| Crystal | Space group | System | experiment | Theory | Remark | Result |
|---|---|---|---|---|---|---|
| MgPb3Se4 | R-3m | neutral Mg vacancy, 32-atom cell, from the pure elements | - | DFT-r2SCAN | - | formation energy E_f 3.64 eV |
| Ge1 Te1 Th1(100) | I4/mmm | 8.3-Å-thick slab | - | DFT-r2SCAN | - | calculated bandgap energy 0.00 eV |
| spinel CdIn2O4 | Fd-3m | - | - | DFT-PBEsol | - | calculated bandgap energy 0.95 eV |
| Cu2 Ge1 Se3 | Cm | point defect In_Ge, 1 in every 5 substituted | - | DFT-PBE | - | substitutional energy -0.70 eV |
| InAlPSb | P-4m2 | Si substituting for P (next to 4 Al), 1 in 8 | - | DFT-PBEsol | - | substitutional energy 1.55 eV |
| Ge3 N4 | I-43d | point defect C_N, 1 in every 16 substituted | - | DFT-PBE | - | M_tot per cell 0.999 μ_B; largest atomic spin magnetic moment 0.365 μ_B |
| α-SnO | P4/nmm | freestanding sheet, 3-layer slab | SnO (P4/nmm): ionisation energy 4.65 eV (film, p-type, measured in air, photoelectron spectroscopy in air) | DFT (LDA) | - | ionization potential (IP) 4.33 eV |
| Al1 Cu1 Ti2 | Cmmm | - | - | vdW-DF2 | - | mean density of states in a window of roughly ±0.4 eV centred on EF 0.989 states/eV per atom |
| Zn3TeO2 | Cmc21 | - | - | DFT-PBE | - | hole conductivity effective mass (directional harmonic mean) 0.788 mₑ |
| Bi1 Ga1 O3 | R3c | - | - | DFT-PBEsol | - | formation energy from the elements -1.56 eV atom⁻¹ |
| L12 PtAu3 | Pm-3m | - | - | DFT-PBE | - | mean density of states in a window of roughly ±0.2 eV centred on EF 0.481 states/eV per atom |
| 3R-CuInO2(10-10) | - | 4.8-Å-thick slab | - | PBE+D3(BJ) | - | workfunction 5.24 eV |
| Al1 Li2 O4 V1 | - | (100) slab, ~10 Å thick, indexed on the ordered crystal's axes, outermost V replaced by Cr | - | DFT-PBEsol | - | mean density of states in a window of roughly ±0.2 eV centred on EF 0.283 states/eV per atom; spin polarization P close to the Fermi level 100 %; largest atomic spin magnetic moment 2.547 μ_B |
| alpha-cristobalite GeO2(001) | P41212 | 5.4-Å-thick slab | - | DFT-PBEsol | - | ionization potential (IP) 8.09 eV |
| TaN | P-62m | (10-10) surface, 12.0 Å film | - | PET-OMat-S (machine-learned potential) | - | surface energy σ 2.12 J/m^2 |
| 3C-SiC(110) | - | 6.2 Å thick hydrogen-passivated film | - | DFT-r2SCAN | - | ionization potential (IP) 5.34 eV |
| δ-WN | P-6m2 | vanadium at the W position, 1 in every 18 substituted | - | DFT-r2SCAN | - | mean density of states in a window of roughly ±0.4 eV centred on EF 0.503 states/eV per atom |
| O2 Pb1 Sn1 | P4/nmm | freestanding sheet, 3-layer slab | - | HSE06@PBE | - | calculated minimum direct band gap 2.348 eV |
| Cd1 In2 | C2/m | - | - | PBE+D3 | - | calculated bandgap energy 0.00 eV |
| NaAuF4 | I4/mcm | neutral F interstitial, 24-atom cell | - | DFT-PBEsol | - | M_tot per cell 0.954 μ_B; largest atomic spin magnetic moment 0.326 μ_B |
| B4 Co2 Mo1 | - | (001) slab, around 12 Å in thickness | - | DFT (LDA) | - | workfunction 5.39 eV |
| TiTaCN | R3m | P substituting for C, 1 in 7 | - | DFT-PBEsol | - | mean density of states in a window of roughly ±0.4 eV centred on EF 0.363 states/eV per atom |
| Bi4 Br3 Cl1 O4 | I4mm | - | - | PBE+D3(BJ) | - | theoretical density 7.967 g/cm3; average nearest-neighbor distance 2.608 Å; a-axis length 5.555 Å; unit cell dimension c 15.87 Å; mean Br–neighbor distance (18 nearest neighbors) 3.595 Å; mean Cl–neighbor distance (18 nearest neighbors) 3.559 Å |
| Se3 Te1 Zr2 | Cm | - | - | DFT-PBE | doubtful: it includes the strain energy of another functional's geometry | formation energy from the elements -1.22 eV atom⁻¹ |
| Al2 In2 N3 P1 | Cm | - | - | DFT-HSE06 | - | calculated bandgap energy 0.60 eV |
| InGaPSb | R3m | (11-20) surface, 4.3 Å film | - | DFT-PBE | - | surface energy σ 0.22 J/m^2 |
| δ′-Ti2N(001) | - | 11.0-Å-thick slab | - | DFT-PBEsol | - | workfunction 3.59 eV |
| PtCu2 | I4/mmm | (100) surface, 6.9 Å film | - | DFT-PBEsol | - | calculated bandgap energy 0.00 eV |
| Y3InP2N2 | P4/mmm | - | - | SevenNet-0 (machine-learned potential) | - | Debye temperature from elastic constants 396.5 K |
| Hf2 S6 Ti1 | P-3m1 | - | - | DFT-HSE06 | - | calculated largest energy gap near the Fermi level 1.193 eV; calculated energy gap between occupied and unoccupied states 1.193 eV |
| Nb1 O4 Y1(100) | P21 | 5.1-Å-thick slab | bulk Nb1 O4 Y1 (C2/c): optical gap 4.4 eV (luminescence excitation spectrum) | HSE06+D3(BJ)-ATM | - | calculated bandgap energy 4.18 eV |
| Ag1 Al1 | P-6m2 | - | - | DFT-PBE | - | mean density of states in a window of roughly ±0.2 eV centred on EF 0.258 states/eV per atom; mean carrier speed at the Fermi energy 9.948 10⁵ m/s |